r²SCAN run on YRuCuSi2 (space group I-4m2) finished: worst-axis ρ_0λ = 17.5 ×10⁻¹⁶ Ω m²
r²SCAN run on Tl₂NpO₄ (space group I4/mmm) finished: electron effective mass for density of states calculations = 5.6 m0, effective conduction band density of states (300 K) = 3.3e+20 cm^-3, energy separation to the next conduction band of the same spin = 0.00 eV, effective mass of holes = 45 m0, density of states effective mass of holes = 21 m0, 300 K effective density of valence-band states N_V = 2.5e+21 cm^-3